r2SCAN run on FeMoV2 (P4/mmm) finished: states at the Fermi level = 0.62 per eV per atom
r2SCAN run on Cs4RbAu2H (C2/m) finished: states at the Fermi level = 0.56 per eV per atom
r2SCAN run on LaAu10Bi (Pmmm) finished: states at the Fermi level = 0.36 per eV per atom
r2SCAN run on Al3Cu3Zr2Hf (Amm2) finished: states at the Fermi level = 0.31 per eV per atom
r2SCAN run on Ga4RhNi2Ca (R-3m) finished: states at the Fermi level = 0.43 per eV per atom
r2SCAN run on Rh4Y3Ge4 (Immm) finished: states at the Fermi level = 0.45 per eV per atom
r2SCAN run on Al3Pd2IrHf3 (P-62m) finished: states at the Fermi level = 0.53 per eV per atom
r2SCAN run on CaY4Ag5 (P4/mmm) finished: states at the Fermi level = 0.60 per eV per atom
r2SCAN run on In2SrBa8 (Imm2) finished: states at the Fermi level = 0.71 per eV per atom
r2SCAN run on InY2LaC (P4/mmm) finished: states at the Fermi level = 0.21 per eV per atom
r2SCAN run on Sc6In2C (Fm-3m) finished: states at the Fermi level = 0.62 per eV per atom
r2SCAN run on Zn2Au4YCa (P4/mmm) finished: states at the Fermi level = 0.40 per eV per atom
r2SCAN run on Mn3Ta (P3m1) finished: states at the Fermi level = 0.62 per eV per atom
r2SCAN run on In4La3 (Immm) finished: states at the Fermi level = 0.65 per eV per atom
r2SCAN run on Al9Ag2La3 (Immm) finished: states at the Fermi level = 0.41 per eV per atom
r2SCAN run on AlNi8Lu3 (P63/mmc) finished: states at the Fermi level = 0.72 per eV per atom
r2SCAN run on AlZnTiSc (I-4m2) finished: states at the Fermi level = 0.36 per eV per atom
r2SCAN run on In2Ni9Sm (P4/mbm) finished: states at the Fermi level = 0.77 per eV per atom
r2SCAN run on Ir3Ni2Co4 (C2/m) finished: states at the Fermi level = 1.00 per eV per atom
r²SCAN+rVV10 run on La8SiAs5 (I-4) finished: states at the Fermi level = 1.03 per eV per atom
r²SCAN+rVV10 run on UYbPo4 (Imm2) finished: states at the Fermi level = 0.91 per eV per atom
r2SCAN run on IrRhNbTa (I-4m2) finished: states at the Fermi level = 0.68 per eV per atom
r2SCAN run on SrMg2In3 (P63/mmc) finished: states at the Fermi level = 0.48 per eV per atom
r²SCAN+rVV10 run on Nb5Te8 (C2/m) finished: states at the Fermi level = 0.34 per eV per atom
r2SCAN run on CoTi3 (Cmcm) finished: states at the Fermi level = 0.86 per eV per atom
r²SCAN+U+rVV10 run on Mn2TlK3Cl9 (P-3m1) finished: states at the Fermi level = 0.076 per eV per atom
r2SCAN run on RhMnLaSi2 (I-4m2) finished: states at the Fermi level = 0.41 per eV per atom
r2SCAN run on PtRu4Sc5 (P4/mmm) finished: states at the Fermi level = 0.50 per eV per atom
r2SCAN run on TiZrCN (R3m) finished: states at the Fermi level = 0.30 per eV per atom
r2SCAN run on Pt3Pd7 (C2/m) finished: states at the Fermi level = 1.47 per eV per atom
r²SCAN+rVV10 run on RhLa3Te2 (I4/mmm) finished: states at the Fermi level = 0.68 per eV per atom
r2SCAN run on SnAgPt6 (P4/mmm) finished: states at the Fermi level = 1.03 per eV per atom